{"compound": "low-density amorphous InGaZnO₄ (5.53 g/cm³)", "system": "O atom (bonded to 1 In and 2 Ga; 3.92 Å from the defect) at interstitial H (charge -1; as a hydroxyl; nearest metals Zn at 2.4 Å, Zn at 2.4 Å, Ga at 2.5 Å, In at 2.9 Å and Ga at 2.9 Å)", "method": "HSE06 on r2SCAN geometries", "remark": "such values missed their lab check; a learned potential made the glass; metals trap two of the electrons, and in HSE06 such forms are almost never as stable as charge +1; includes a lasting rearrangement of the glass", "¹⁷O QCC (C_Q) [MHz]": 4.65}
{"compound": "amorphous In-Ga-Zn oxide (In:Ga:Zn = 1:1:2)", "system": "O atom (bonded to 2 In, 1 Ga and 1 Zn; 3.90 Å from the defect) at interstitial H (charge +1; as a hydroxyl; nearest metals Ga at 2.4 Å, Ga at 2.6 Å, In at 2.8 Å, Zn at 3.1 Å and In at 3.3 Å)", "method": "HSE06 on r2SCAN geometries", "remark": "such values missed their lab check; a learned potential made the glass", "¹⁷O QCC (C_Q) [MHz]": -3.92}
{"compound": "a-In₂O₃", "system": "O atom (bonded to 4 In; 3.13 Å from the defect) (the higher in coupling of 2 such) at an O vacancy holding two H (charge 0; as two H on metals; the missing O was bonded to 4 In; nearest metals In at 1.8 Å, In at 2.4 Å, In at 2.5 Å, In at 3.1 Å and In at 3.7 Å)", "method": "HSE06 on r2SCAN geometries", "remark": "such values missed their lab check; a learned potential made the glass", "¹⁷O QCC (C_Q) [MHz]": 2.10}
{"compound": "a-In–Ga–Zn–O with cation ratio In:Ga:Zn = 2:1:1", "system": "O atom (bonded to 2 In and 1 Ga; 2.40 Å from the defect) at interstitial H (charge +1; as a hydroxyl; nearest metals Ga at 2.5 Å, In at 2.7 Å, In at 3.0 Å, In at 3.3 Å and Zn at 3.5 Å)", "method": "LAK on r2SCAN geometries", "remark": "such values missed their lab check; a learned potential made the glass", "¹⁷O QCC (C_Q) [MHz]": 4.42}
{"compound": "a-In–Ga–Zn–O with cation ratio In:Ga:Zn = 4:2:3", "system": "O atom (neighbours Zn at 1.90 Å (which has 4 O), In at 2.13 Å (5 O), In at 2.15 Å (6 O); 2.57 Å from the defect) at interstitial H (charge -1; as H on metal; nearest metals Zn at 1.6 Å, In at 2.1 Å, In at 2.9 Å, In at 3.0 Å and In at 3.1 Å)", "method": "LAK on r2SCAN geometries", "remark": "such values missed their lab check; a learned potential made the glass; usually not the lowest form at this charge", "¹⁷O QCC (C_Q) [MHz]": 4.29, "quadrupolar asymmetry parameter η_Q": 0.70}
{"compound": "a-In–Ga–Zn–O with cation ratio In:Ga:Zn = 3:1:2", "system": "O atom (bonded to 1 In and 3 Zn; 2.92 Å from the defect) at interstitial H (charge +1; as a hydroxyl; nearest metals Zn at 2.3 Å, Zn at 2.5 Å, Zn at 2.5 Å, In at 2.6 Å and In at 2.7 Å)", "method": "HSE06 on r2SCAN geometries", "remark": "such values missed their lab check; a learned potential made the glass", "¹⁷O QCC (C_Q) [MHz]": 2.23}
{"compound": "amorphous In-Ga-Zn oxide (In:Ga:Zn = 10:1:1)", "system": "O atom (bonded to 3 In; 3.03 Å from the defect) at an O vacancy (charge 0; the missing O was bonded to 3 In; nearest metals In at 1.9 Å, In at 2.0 Å, In at 2.3 Å, In at 3.5 Å and In at 3.8 Å)", "method": "HSE06 on r2SCAN geometries", "remark": "such values missed their lab check; a learned potential made the glass; it may ionize in a larger cell", "¹⁷O QCC (C_Q) [MHz]": 6.54}
{"compound": "amorphous indium-zinc oxide (5:1 In:Zn)", "system": "O atom (of a hydroxyl; neighbours In at 2.20 Å (which has 6 O), In at 2.23 Å (6 O), In at 2.29 Å (6 O); H at 0.995 Å; 1.0 Å from the defect) at interstitial H (charge +1; as a hydroxyl; nearest metals In at 2.6 Å, In at 2.7 Å, In at 2.7 Å, In at 2.8 Å and In at 3.0 Å)", "method": "HSE06 on r2SCAN geometries", "remark": "such values missed their lab check; a learned potential made the glass", "¹⁷O QCC (C_Q) [MHz]": -4.15, "quadrupolar asymmetry parameter η_Q": 0.63}
{"compound": "a-In–Ga–Zn–O with cation ratio In:Ga:Zn = 2:1:2", "system": "O atom (bonded to 2 In and 1 Zn; 3.64 Å from the defect) at interstitial H (charge +1; as a hydroxyl; nearest metals In at 2.5 Å, In at 2.7 Å, In at 2.8 Å, Zn at 2.8 Å and In at 2.9 Å)", "method": "HSE06 on r2SCAN geometries", "remark": "such values missed their lab check; a learned potential made the glass; includes a lasting rearrangement of the glass", "¹⁷O QCC (C_Q) [MHz]": 6.07}
{"compound": "amorphous In-Ga oxide (In:Ga = 1:1)", "system": "O atom (bonded to 1 In and 2 Ga at 1.86 to 2.15 Å), defect-free, quenched sample 4", "method": "r2SCAN with semicore states", "remark": "such values missed their lab check; a learned potential made the glass", "¹⁷O QCC (C_Q) [MHz]": 4.19}
{"compound": "amorphous indium-zinc oxide (1:3 In:Zn)", "system": "O atom (bonded to 2 In and 2 Zn; 3.97 Å from the defect) at interstitial H (charge +1; as a hydroxyl; nearest metals Zn at 2.4 Å, Zn at 2.5 Å, Zn at 2.5 Å, Zn at 2.5 Å and In at 2.6 Å)", "method": "LAK on r2SCAN geometries", "remark": "such values missed their lab check; a learned potential made the glass", "¹⁷O QCC (C_Q) [MHz]": -1.40}
{"compound": "a-In–Ga–Zn–O with cation ratio In:Ga:Zn = 2:3:1", "system": "O atom (bonded to 1 In, 1 Ga and 1 Zn; 2.98 Å from the defect) at an O vacancy holding one H (charge +1; as H on metal; the missing O was bonded to 1 In and 2 Ga; nearest metals Ga at 1.8 Å, In at 2.2 Å, Ga at 2.9 Å, Ga at 3.4 Å and Ga at 3.6 Å)", "method": "HSE06 on r2SCAN geometries", "remark": "such values missed their lab check; a learned potential made the glass; includes a lasting rearrangement of the glass", "¹⁷O QCC (C_Q) [MHz]": 4.36}